With rev-vdW-DF2, we obtain for Si2H6 adsorbed on Si-terminated C54-TiSi2(111) precovered with 3.9 (Cp) per nm² (1.82 nm² cell) (remark: the layer has a lower arrangement that the search missed) a maximum Si–H bond distance in the adsorbate of 1.50 Å and an intramolecular Si–Si bond length of the adsorbed species of 2.35 Å.

With rev-vdW-DF2, we obtain for SiH3Cl adsorbed on Si-terminated Mo3Si(110) precovered with 17.0 O per nm² (1.35 nm² cell) (remark: the surface itself rearranges; the layer rearranges into a lower form than its reference; it may split as it lands; the search may have missed a lower arrangement of the layer; may include a further rebuilding of the surface) a maximum Si–H bond distance in the adsorbate of 1.50 Å and a silicon–chlorine bond length in the adsorbate of 2.06 Å.